Simulation summary

At the PBE+D3 level, a sheet of tetragonal BiOI [P4/nmm] (1 layer) (remark: doubtful: it includes the strain energy of another functional's geometry) shows a formation energy per atom of -1.1 eV per atom.
According to DFT-PBE, monoclinic TiZrLaNaO6 [P2/m, monoclinic] has an incompressibility of 156 GPa.
According to PET-OMAD-S (machine-learned potential), monoclinic AlGaSbAs [Pm, monoclinic] has a formation energy per atom of -0.2 eV per atom.
At the DFT (r2SCAN) level, the (001) surface of tetragonal Sc2AlN3 [I4/mmm, tetragonal] (6.5 Å thick) shows a specific surface energy of 1.1 J/m^2.